First-principles data

crystal & system & functional & remark & G(first intermediate, adduct) − G(separated reactants) at 25 °C [kJ/mol] \\
\hline
H$_3$PO$_4$-promoted Si–N hydrolysis of the silicon nitride model cluster SiF$_3$-NHSiH$_3$ in water & 3 further explicit waters, etchant at 1 mol/L, associative path & r2SCAN-D4/SMD//B3LYP-D4 & this method missed its lab check & -6.0 \\